{"formula": "rucklidgeite (PbBi2Te4)", "sg": "R-3m, no. 166", "xc": "HSE06+SOC", "n_i at 300 K [per cm³]": 7.4e+17, "n_i at 600 K [per cm³]": 6.9e+18, "n_i at 900 K [per cm³]": 2.2e+19}
{"formula": "SnNb3S6", "sg": "P63/mcm, no. 193", "xc": "r2SCAN+SOC", "remark": "The undoped crystal's own electrons and holes change the coefficient by 10 μV/K or more up to 10²¹ per cm³ at 300 K, up to 10²¹ at 600 K and up to 10²¹ at 900 K, and the second set's often at heavier doping and lower temperature too. Those values hang on the overlap, and on giving electrons and holes the same relaxation time. r2SCAN can close a real gap. HSE06 gives these bands no gap", "n_i at 300 K [per cm³]": 2.9e+21, "n_i at 600 K [per cm³]": 2.9e+21, "n_i at 900 K [per cm³]": 2.9e+21}
{"formula": "AgCu2TaS4", "sg": "P-42m, no. 111", "xc": "r2SCAN+SOC", "n_i at 900 K [per cm³]": 1.1e+15}
{"formula": "Ag2GeSeS2", "sg": "Cmc21", "xc": "r2SCAN+SOC", "remark": "The undoped crystal's own electrons and holes change the coefficient by 10 μV/K or more up to 10¹⁹ per cm³ at 900 K, and the second set's often at heavier doping and lower temperature too. Those values hang on the gap, and on giving electrons and holes the same relaxation time. r2SCAN usually makes a gap too narrow. HSE06 gives these bands a gap of 1.45 eV", "n_i at 600 K [per cm³]": 1.6e+16, "n_i at 900 K [per cm³]": 4.4e+17}
{"formula": "CuZn3InS5", "sg": "P1, no. 1", "xc": "r2SCAN+SOC", "remark": "The undoped crystal's own electrons and holes change the coefficient by 10 μV/K or more up to 10¹⁸ per cm³ at 900 K, and the second set's often at heavier doping and lower temperature too. Those values hang on the gap, and on giving electrons and holes the same relaxation time. r2SCAN usually makes a gap too narrow. HSE06 gives these bands a gap of 2.18 eV", "n_i at 900 K [per cm³]": 2.1e+16}
{"formula": "WMo2Te4Se2", "sg": "P3m1, no. 156", "xc": "HSE06+SOC", "n_i at 600 K [per cm³]": 7.6e+16, "n_i at 900 K [per cm³]": 1.4e+18}
{"formula": "NdPdAs", "sg": "P63/mmc", "xc": "r2SCAN+SOC", "remark": "The undoped crystal's own electrons and holes change the coefficient by 10 μV/K or more up to 10²⁰ per cm³ at 300 K, up to 10²¹ at 600 K and up to 10²¹ at 900 K, and the second set's often at heavier doping and lower temperature too. Those values, of which some even have their sign reversed, hang on the overlap, and on giving electrons and holes the same relaxation time. r2SCAN can close a real gap. In the DFT code and without spin-orbit coupling, HSE06 gives these bands no gap", "n_i at 300 K [per cm³]": 6.9e+20, "n_i at 600 K [per cm³]": 7.7e+20, "n_i at 900 K [per cm³]": 8.8e+20}
{"formula": "Pt2CuIn", "sg": "P4/mmm", "xc": "r2SCAN+SOC", "remark": "The undoped crystal's own electrons and holes change the coefficient by 10 μV/K or more up to 10²¹ per cm³ at 300 K, up to 10²¹ at 600 K and up to 10²¹ at 900 K, and the second set's often at heavier doping and lower temperature too. Those values hang on the overlap, and on giving electrons and holes the same relaxation time", "n_i at 300 K [per cm³]": 2.4e+21, "n_i at 600 K [per cm³]": 2.5e+21, "n_i at 900 K [per cm³]": 2.6e+21}
{"formula": "In3GaP4", "sg": "P-43m", "xc": "r2SCAN+SOC", "n_i at 900 K [per cm³]": 1.6e+16}
{"formula": "GeAsSe", "sg": "Pnna, no. 52", "xc": "r2SCAN+SOC", "n_i at 900 K [per cm³]": 6.2e+15}
{"formula": "Sc2S3 (discandium trisulfide)", "sg": "C2/c, no. 15", "xc": "r2SCAN+SOC", "n_i at 600 K [per cm³]": 1.3e+14, "n_i at 900 K [per cm³]": 2.9e+16}
{"formula": "BiCuSnS4", "sg": "Imma, no. 74", "xc": "HSE06+SOC", "n_i at 300 K [per cm³]": 5.7e+16, "n_i at 600 K [per cm³]": 2.9e+18, "n_i at 900 K [per cm³]": 1.5e+19}
{"formula": "NbSb2 (niobium diantimonide)", "sg": "C2/m, no. 12", "xc": "HSE06+SOC", "n_i at 300 K [per cm³]": 9.8e+19, "n_i at 600 K [per cm³]": 1.5e+20, "n_i at 900 K [per cm³]": 2.2e+20}
{"formula": "Se2S", "sg": "C2, no. 5", "xc": "r2SCAN+SOC", "n_i at 900 K [per cm³]": 2.9e+16}
{"formula": "WCoB", "sg": "Pnma, no. 62", "xc": "HSE06+SOC", "n_i at 300 K [per cm³]": 1.2e+21, "n_i at 600 K [per cm³]": 1.3e+21, "n_i at 900 K [per cm³]": 1.5e+21}
{"formula": "BaSrAuN", "sg": "Cmcm, no. 63", "xc": "r2SCAN+SOC", "remark": "The undoped crystal's own electrons and holes change the coefficient by 10 μV/K or more up to 10¹⁹ per cm³ at 300 K, up to 10²⁰ at 600 K and up to 10²¹ at 900 K, and the second set's often at heavier doping and lower temperature too. Those values, of which some even have their sign reversed, hang on the gap, and on giving electrons and holes the same relaxation time. r2SCAN usually makes a gap too narrow. HSE06 gives these bands a gap of 0.13 eV", "n_i at 300 K [per cm³]": 9.7e+17, "n_i at 600 K [per cm³]": 1.8e+19, "n_i at 900 K [per cm³]": 6.8e+19}
{"formula": "TmP", "sg": "Fm-3m", "xc": "HSE06 hybrid DFT", "n_i at 300 K [per cm³]": 2.4e+20, "n_i at 600 K [per cm³]": 2.5e+20, "n_i at 900 K [per cm³]": 2.8e+20}
{"formula": "ordered AgTe0.5SeS0.5", "sg": "Cc, no. 9", "xc": "HSE06+SOC", "n_i at 600 K [per cm³]": 5.5e+14, "n_i at 900 K [per cm³]": 7.8e+16}
{"formula": "ordered ZnSn0.5Ge0.5P2", "sg": "I-4, no. 82", "xc": "HSE06+SOC", "n_i at 900 K [per cm³]": 8.8e+14}
{"formula": "theta-tantalum(III) nitride", "xc": "HSE06+SOC", "n_i at 300 K [per cm³]": 1.1e+19, "n_i at 600 K [per cm³]": 2.3e+19, "n_i at 900 K [per cm³]": 4.2e+19}
{"formula": "hexagonal Na3Sb", "sg": "P63/mmc", "xc": "r2SCAN+SOC", "remark": "The undoped crystal's own electrons and holes change the coefficient by 10 μV/K or more up to 10¹⁸ per cm³ at 900 K, and the second set's often at heavier doping and lower temperature too. Those values hang on the gap, and on giving electrons and holes the same relaxation time. r2SCAN usually makes a gap too narrow. HSE06 gives these bands a gap of 0.85 eV", "n_i at 600 K [per cm³]": 4.8e+15, "n_i at 900 K [per cm³]": 1.7e+17}
{"formula": "AgIn2AsTe2", "sg": "I-4m2", "xc": "HSE06+SOC", "n_i at 300 K [per cm³]": 1.5e+15, "n_i at 600 K [per cm³]": 1.6e+17, "n_i at 900 K [per cm³]": 1.1e+18}
{"formula": "Hf2TeS6", "sg": "C2/m", "xc": "HSE06+SOC", "n_i at 900 K [per cm³]": 3.9e+15}
{"formula": "NiRhP", "sg": "P4/nmm, no. 129", "xc": "r2SCAN+SOC", "remark": "The undoped crystal's own electrons and holes change the coefficient by 10 μV/K or more up to 10²¹ per cm³ at 300 K, up to 10²¹ at 600 K and up to 10²¹ at 900 K, and the second set's often at heavier doping and lower temperature too. Those values, of which some even have their sign reversed, hang on the overlap, and on giving electrons and holes the same relaxation time. r2SCAN can close a real gap", "n_i at 300 K [per cm³]": 1.6e+21, "n_i at 600 K [per cm³]": 1.7e+21, "n_i at 900 K [per cm³]": 1.8e+21}
{"formula": "Ag2HgSiS4", "sg": "Pmn21, no. 31", "xc": "HSE06+SOC", "n_i at 900 K [per cm³]": 1.3e+15}
{"formula": "InGaN2", "sg": "I-42d", "xc": "HSE06+SOC", "n_i at 900 K [per cm³]": 3.4e+15}
{"formula": "bulk Janus 3R-molybdenum sulfoselenide", "xc": "r2SCAN+SOC", "remark": "The undoped crystal's own electrons and holes change the coefficient by 10 μV/K or more up to 10¹⁸ per cm³ at 900 K, and the second set's often at heavier doping and lower temperature too. Those values hang on the gap, and on giving electrons and holes the same relaxation time. r2SCAN usually makes a gap too narrow. HSE06 gives these bands a gap of 1.33 eV", "n_i at 600 K [per cm³]": 1.5e+16, "n_i at 900 K [per cm³]": 6.4e+17}
{"formula": "Si3As4", "sg": "P-43m, no. 215", "xc": "r2SCAN+SOC", "remark": "The undoped crystal's own electrons and holes change the coefficient by 10 μV/K or more up to 10¹⁸ per cm³ at 600 K and up to 10¹⁹ at 900 K, and the second set's often at heavier doping and lower temperature too. Those values hang on the gap, and on giving electrons and holes the same relaxation time. r2SCAN usually makes a gap too narrow. HSE06 gives these bands a gap of 0.92 eV", "n_i at 600 K [per cm³]": 2e+17, "n_i at 900 K [per cm³]": 3.4e+18}
{"formula": "MoNiP8", "sg": "P-31c, no. 163", "xc": "HSE06+SOC", "n_i at 300 K [per cm³]": 4.8e+19, "n_i at 600 K [per cm³]": 1.2e+20, "n_i at 900 K [per cm³]": 2.4e+20}
{"formula": "ordered CuGa0.5Al0.5Te2", "sg": "I-42m, no. 121", "xc": "r2SCAN+SOC", "remark": "The undoped crystal's own electrons and holes change the coefficient by 10 μV/K or more up to 10¹⁸ per cm³ at 600 K and up to 10¹⁹ at 900 K, and the second set's often at heavier doping and lower temperature too. Those values, of which some even have their sign reversed, hang on the gap, and on giving electrons and holes the same relaxation time. r2SCAN usually makes a gap too narrow. HSE06 gives these bands a gap of 0.88 eV", "n_i at 300 K [per cm³]": 4.2e+15, "n_i at 600 K [per cm³]": 5.8e+17, "n_i at 900 K [per cm³]": 4.3e+18}
{"formula": "antifluorite dipotassium hexachloroplatinate", "sg": "Fm-3m, no. 225", "xc": "r2SCAN+SOC", "n_i at 900 K [per cm³]": 4.9e+15}
{"formula": "BaSn2S3", "sg": "P21/m, no. 11", "xc": "r2SCAN+SOC", "n_i at 900 K [per cm³]": 8.6e+15}